Hf2GaC (P63/mmc), (11-20) surface, 4.9 Å film by PET-OMat-S (machine-learned potential) => surface energy γ 2.14 J m-2
ordered PbSe0.5Te0.5 (C2/m, #12), (010)-oriented surface, 17.8 Å film by BEEF-vdW => ionization potential (IP) 4.96 eV
SrCaSi (F-43m, #216) by MS-PBEl => hole effective mass mh* harmonically averaged over directions 0.650 m0
Sc5HfZn6 (Cmmm, #65), (010)-oriented surface, 20.9 Å film by HSE06 => theoretical E_gap 0.00 eV
Li2CdSiS3Te (Cm, #8) by HSE12 => theoretical E_gap 3.02 eV
ordered Si0.5Ge0.5C (Pmn21, #31) by HSE12 (remark: doubtful: it includes the strain energy of another functional's geometry) => ΔH_mix relative to SiC (P42/mnm) and GeC (P42/mnm) 17.60 meV per atom
AgTlRhF6 (P312) by r2SCAN => density of states within about 0.4 eV of the Fermi energy 0.590 states/eV per atom, spin polarisation in the vicinity of the Fermi level -54.81 %, highest spin magnetic moment among all atomic sites 0.452 μ_B
L12 NbRu3 (Pm-3m), In substituting for Nb, 1 in 8 by r2SCAN => density of states within about 0.4 eV of the Fermi energy 1.104 states/eV per atom
Mg2Al2Se3Te2 (P-3m1, #164), two-dimensional crystal, 2 layers by LDA => electron effective mass m* 0.30 m0
ordered Cd0.5Zn0.5Se (Pmn21, #31), (100)-oriented surface, 6.2 Å film by optPBE-vdW => ionization potential (IP) 6.05 eV
ordered AlP0.375As0.25Sb0.375 (Cm, #8), nitrogen at the arsenic position (site 1 of 2), 1 in 4 by B3PW91 (remark: doubtful) => theoretical widest band gap in the vicinity of the Fermi level 0.264 eV, theoretical highest occupied to lowest unoccupied eigenvalue gap 0.264 eV
YbPdPb (P-62m) by PBEsol => mean atomic volume 22.1 Å³/atom
Zr3TaS8 (R-3m), sheet, 2 layers by PBEsol => density of states within about 0.2 eV of the Fermi energy 0.356 states/eV per atom
Nb2WCN2 (P-6m2, #187), fluorine at the nitrogen position, 1 in 8 by HSE06 => density of states within about 0.4 eV of the Fermi energy 0.225 states/eV per atom
Ga4NAs3 (Amm2), neutral Ga interstitial, 32-atom cell, from the pure elements by MACE-MPA-0 (machine-learned potential) => E_form 0.45 eV
Mn3Ga2Al (Cmmm, #65), (100)-oriented surface, 3.8 Å film by HISS => total magnetic moment per atom 2.06 μB/atom
Rh5Ge2Si (Pbam, #55), (100)-oriented surface, 13.4 Å film by r2SCAN => density of states within about 0.2 eV of the Fermi energy 0.620 states/eV per atom
ZrAg2In (P4mm, #99), (110)-oriented surface, 4.5 Å film by r2SCAN => surface energy γ 1.12 J m-2
Tl6Cd2BiSb (Pm, #6) by HSE06 => theoretical E_gap 0.00 eV
Zr6RuSe2 (P-62m, #189) by HSE12s => elastic stiffness c33 196.4 GPa, elastic stiffness c44 85.19 GPa, frequency of the highest optical mode at Γ in the computed cell 240.7 cm^-1, νH 0.281, longitudinal sound velocity vl (polycrystalline) 5.410 km/s, isotropic aggregate VS 2.986 km/s
Sc3Sb2S (P-3m1, #164) by LDA => density of states within about 0.2 eV of the Fermi energy 0.365 states/eV per atom
Ni4Zn (I4/m, #87), (110)-oriented surface, 3.9 Å film by PBEsol+DMFT => largest paramagnetic-state d-shell local moment at long times 0.549 μ_B, highest instantaneous on-site magnetic moment of the d electrons 0.999 μ_B, m*/m_band 3.070
InAl2P2As (P63mc, #186), germanium at the arsenic position, 1 in 8 by SCAN+rVV10 (remark: doubtful: it includes the strain energy of another functional's geometry) => substitution energy 1.17 eV
Sc3Ru2Au (P4/mmm, #123) by optB88-vdW => density of states within about 0.4 eV of the Fermi energy 0.446 states/eV per atom
BeTlCl3 (C2/m, #12), (110)-oriented surface, 20.4 Å film by r2SCAN => surface energy γ 0.13 J m-2
Cu2MoSe4 (I-42m, #121) by HSE06 => theoretical E_gap 1.56 eV
La5SnTe4 (I4/m, #87), (110)-oriented surface, 14.4 Å film by mBEEF => WF 2.76 eV
Zr3NbSe8 (R-3m), sheet, 1 layer by r²SCAN+D3(BJ) => cleavage energy Ecl 0.34 J m-2
CaAg4Bi (F-43m, #216) by r2SCAN => mean atomic volume 21.5 Å³/atom
Ba2CdTeO6 (Fm-3m), (110) surface, 5.9 Å film by r²SCAN+D3(BJ)-ATM => surface energy γ 1.24 J m-2
congolite (Fe3B7O13Cl), neutral vacant boron site (site 3 of 3), 48-atom cell by HSE06 (remark: doubtful) => theoretical widest band gap in the vicinity of the Fermi level 1.579 eV
BaRuP (P4/nmm, #129), (101)-oriented surface, 3.7 Å film by HSE06 => theoretical E_gap 0.00 eV